Calculated properties

[sX-LDA] InNF (space group C2/m) (remark: doubtful: it relaxed to a cell whose proportions differ from the given one's by over 8%): calculated VBM–CBM gap = 1.62 eV
[DFT (LDA)] YNiCu (space group Pmma), +1% biaxial strain in the (100) plane: calculated VBM–CBM gap = 0.00 eV
[HSE06+D3(BJ)] HfZr2S3Se3 (space group R3), -0.5% uniaxial strain along [11-20]: calculated VBM–CBM gap = 1.29 eV
[MVS] Hg3Cd2Se5 (space group R-3m): calculated VBM–CBM gap = 0.00 eV
[DD-RSH-CAM] Au2ZnSiS4 (space group I-4): calculated VBM–CBM gap = 1.89 eV
[SOGGA] HfNbCSb (space group P-3m1): calculated VBM–CBM gap = 0.00 eV
[WC] WPd2NiGe2 (space group P-4m2), at 12 GPa: calculated VBM–CBM gap = 0.00 eV
[mTASK] C2Cl4N3P (space group Cmcm): calculated VBM–CBM gap = 4.86 eV
[DFT-HSE06] NbWIrCu (space group Pmm2): calculated VBM–CBM gap = 0.00 eV
[GW (G0W0 from HSE06)] InAl4PSb4 (space group I-4): calculated VBM–CBM gap = 1.84 eV
[DFT-PBEsol] AgBi2S3Cl (space group P21/m), +2% biaxial strain in the (001) plane: calculated VBM–CBM gap = 0.38 eV
[DFT-HSE06] PbGe2Si5 (space group Pmm2): calculated VBM–CBM gap = 0.47 eV
[HSE06@PBE] GeSi13 (space group Cm), +0.8% uniaxial strain along [010]: calculated VBM–CBM gap = 1.05 eV
[DFT-r2SCAN] CoW (space group Pm-3m), on the lattice of CoFe: calculated VBM–CBM gap = 0.00 eV
[DFT-PBEsol] Ruddlesden-Popper Ba4Zr3S10 (space group I4/mmm), -3% uniaxial strain along [110]: calculated VBM–CBM gap = 0.25 eV
[DFT-PBEsol] Rb2CaMgSb2 (space group P-4m2): calculated VBM–CBM gap = 1.21 eV
[DFT-r2SCAN] Sn4Ge2Se3Te3 (space group P2/m), +1% biaxial strain in the (001) plane: calculated VBM–CBM gap = 0.00 eV
[rVV10] Bi2Y2Te3S3 (space group Pm): calculated VBM–CBM gap = 0.56 eV
[HSE06+D3(BJ)] MoW3Te8 (space group Cm): calculated VBM–CBM gap = 0.00 eV
[DFT-r2SCAN] Pd4Au2Ag3 (space group C2/m): calculated VBM–CBM gap = 0.00 eV
[DFT-HSE06] Ni4Cu5Ru3 (space group P3m1): calculated VBM–CBM gap = 0.00 eV
[HISS] FePdNi (space group I4mm) (remark: doubtful: it relaxed to a cell whose proportions differ from the given one's by over 8%): calculated VBM–CBM gap = 0.00 eV
[GW (G0W0 from PBE)] V2MoO8 (space group Cmm2): calculated VBM–CBM gap = 2.06 eV
[SCAN0] C8H4N2 (space group P21/c): calculated VBM–CBM gap = 5.21 eV
[DFT-r2SCAN] NbMoS4 (space group P-3m1), on the lattice of NbMoSe4: calculated VBM–CBM gap = 0.00 eV
[DFT-r2SCAN] TiNi2Zn3 (space group P4/mmm): calculated VBM–CBM gap = 0.00 eV
[r²SCAN0] Cd3ZnS3Te (space group P3m1): calculated VBM–CBM gap = 1.55 eV
[DFT-HSE06] bismuth oxytelluride (space group I4/mmm), +1% uniaxial strain along [110], other dimensions held: calculated VBM–CBM gap = 0.30 eV
[DFT-r2SCAN] Ti3W5 (space group Im-3m): calculated VBM–CBM gap = 0.00 eV
[revM06] C34H30N4S2 (space group P-1), at 2 GPa (remark: doubtful: the step to a band edge, which was taken from another method's bands, may not hold here): calculated VBM–CBM gap = 1.83 eV
[DFT-HSE06] AlAuB4 (space group P6/mmm), at 3 GPa: calculated VBM–CBM gap = 0.00 eV
[mBEEF] Pb3Cd2S3Te2 (space group R3m), +3% uniaxial strain along [1-100]: calculated VBM–CBM gap = 0.87 eV